DFT results

r2SCAN meta-GGA gives the TiSb2(101) surface (I4/mcm) (11.0 Å thick) a N(E) within ~0.2 eV of EF of 0.565 states/eV per atom.